Simulation summary

BiIn<sub>2</sub>Te<sub>3</sub> (P-3m1, no. 164); MACE-MPA-0 (machine-learned potential); elastic stiffness c44: 17.78 GPa; ν<sub>H</sub>: 0.323; isotropic aggregate V<sub>P</sub>: 2.748 km s⁻¹; aggregate shear-wave velocity V<sub>S</sub>: 1.406 km s⁻¹; θ<sub>D</sub> from elastic constants: 145.2 K
Co2Ni3CuAl6 (Pmm2); DFT (PBEsol); cell length a: 2.846 angstrom; b: 4.059 angstrom; lattice constant c: 12.20 angstrom; density ρ: 6.118 g/cm³; mean distance to the closest neighbouring atom: 2.457 angstrom; average distance between Ni and its 8 nearest neighbours: 2.483 angstrom
CuAuI<sub>2</sub> (P3m1, no. 156), (11-20) surface plane, 4.4 Å thick film; PET-OMat-S+D3(BJ) (machine-learned potential); surface energy: 0.22 J/m^2
Bi<sub>2</sub>MnTe<sub>4</sub> (R-3m, no. 166); SevenNet-l3i5 (machine-learned potential) (remark: doubtful: it includes the strain energy of another functional's geometry); heat of formation: -0.18 eV atom⁻¹
Pd (palladium), Ag at a substitutional site, 1 out of 27; DFT (PBE) (remark: doubtful: the average over energy may be far from the value at the Fermi level itself, and can even change the other way); electronic density of states near the Fermi level (within about 0.4 eV): 1.569 states/eV per atom
Mo<sub>3</sub>S<sub>4</sub>Se<sub>2</sub> (Cm, no. 8), nanosheet, 1 layer thick; DFT-LDA; electron effective mass: 0.53 m0
NbWS3Se (P3m1), neutral W-on-Se antisite, 24-atom cell, from the pure elements; DFT (PBE) (remark: doubtful: it includes the strain energy of another functional's geometry); defect formation energy: 4.51 eV
ordered Ge<sub>0.4</sub>Si<sub>0.6</sub> (C2/m, no. 12), Ga-for-Si substitution (next to 4 Ge), 1 out of 18; DFT (PBE); theoretical energy of the lowest unoccupied state relative to the highest occupied state: 0.000 eV
rutile GeO2 (P42/mnm), (110) surface, 6.3 Å film; HSE06@PBE; EA: 6.02 eV
MoW<sub>2</sub>Si<sub>6</sub> (C222, no. 21); r²SCAN+rVV10 (remark: doubtful: it includes the strain energy of another functional's geometry); heat of formation: -0.32 eV atom⁻¹
antifluorite potassium monoxide, (110) surface plane, 4.5 Å thick film; PBE+D3(BJ); theoretical bandgap: 0.94 eV
TiNbO<sub>4</sub> (I-4m2, no. 119), (100) surface plane, 3.9 Å thick film; DFT (PBEsol); electronic density of states near the Fermi level (within about 0.2 eV): 0.380 states/eV per atom
ordered BiSbSe<sub>0.5</sub>Te<sub>2.5</sub>, Sn-for-Sb substitution in a sheet, 1 out of 4; MACE-MPA-0 (machine-learned potential); energy of substitution: -0.25 eV
Ti<sub>2</sub>ZrN<sub>3</sub> (C2/m, no. 12), (100) surface plane, 19.6 Å thick film; r2SCAN meta-GGA; E<sub>vac</sub> − E<sub>F</sub>: 2.35 eV
AlScY<sub>2</sub>O<sub>6</sub> (P-6m2, no. 187); DFT (PBEsol); cell length a: 3.510 angstrom; lattice constant c: 11.73 angstrom; density ρ: 4.586 g/cm³; mean distance to the closest neighbouring atom: 2.009 angstrom; minimum nearest-neighbour distance: 1.791 angstrom
L10 GaTi (P4/mmm, no. 123); DFT-LDA; electronic density of states near the Fermi level (within about 0.4 eV): 0.702 states/eV per atom
CaGaGeH (P3m1), (11-20) surface, 4.2 Å film; revPBE (remark: doubtful: it includes the strain energy of another functional's geometry); surface energy: 0.62 J/m^2
GaIn<sub>2</sub>Se<sub>2</sub>S, nanosheet; DFT (PBEsol); mean distance to the closest neighbouring atom: 2.492 angstrom; thickness excluding van der Waals radii: 5.299 angstrom; cell length a: 3.850 angstrom; b: 20.04 angstrom; average distance between In and its 4 nearest neighbours: 2.601 angstrom; average distance between Ga and its 4 nearest neighbours: 2.509 angstrom
ordered In<sub>0.2</sub>Ga<sub>0.8</sub>Sb (R3m, no. 160), (11-20) surface plane, 8.8 Å thick film; DFT (PBEsol); theoretical bandgap: 0.53 eV
Hf<sub>3</sub>S<sub>4</sub>Se<sub>2</sub> (Cm, no. 8); DFT (PBE); theoretical minimum direct band gap: 0.728 eV
Al<sub>5</sub>Ga<sub>2</sub>PAs<sub>6</sub> (Cm, no. 8); DFT (PBE); heat of formation: -0.47 eV atom⁻¹
Sn<sub>2</sub>RbKO<sub>3</sub> (R-3m, no. 166); PBEsol+D3; theoretical largest gap near E<sub>F</sub>: 1.046 eV; theoretical energy of the lowest unoccupied state relative to the highest occupied state: 1.046 eV
In5GaTe2Se4, sheet; DFT (PBEsol) (remark: doubtful); IP: 5.53 eV
LaSi<sub>2</sub>NbO<sub>8</sub> (I-4m2, no. 119), (100) surface plane, 3.5 Å thick film; DFT (PBE); mean distance to the closest neighbouring atom: 1.732 angstrom; extent of the slab's atomic coordinates along the surface normal: 2.612 angstrom; minimum nearest-neighbour distance: 1.616 angstrom
YNbO<sub>4</sub> (yttrium orthoniobate) (P2/c, no. 13), (010) surface plane, 10.8 Å thick film; DFT (PBEsol); EA: 3.91 eV
HfNbCN (P4/mmm), (110) surface, 4.5 Å film; DFT (PBE); mean distance to the closest neighbouring atom: 2.159 angstrom; extent of the slab's atomic coordinates along the surface normal: 2.446 angstrom; minimum nearest-neighbour distance: 2.129 angstrom
CuAgLa<sub>2</sub>Si<sub>2</sub> (P-6m2, no. 187), In-for-Ag substitution, 1 out of 4; DFT (PBEsol); energy of substitution: -0.17 eV
Nb<sub>2</sub>VTaO<sub>10</sub> (P1, no. 1); HSE03; theoretical bandgap: 2.73 eV
PbAl2O4 (Ama2), Ga substituting for Al, 1 in 12; HSEsol; theoretical largest gap near E<sub>F</sub>: 5.054 eV; theoretical energy of the lowest unoccupied state relative to the highest occupied state: 5.054 eV
Co3Ag (I4/mmm), (100) surface, 5.5 Å film; EAM (force field); surface energy: 1.60 J/m^2
SiGe (P3m1); DFT (PBEsol); cell length a: 3.920 angstrom; lattice constant c: 12.88 angstrom
Ni<sub>3</sub>CoSi<sub>8</sub> (Pm-3m, no. 221), neutral Ni monovacancy, 24-atom supercell; PW91; electronic density of states near the Fermi level (within about 0.4 eV): 0.274 states/eV per atom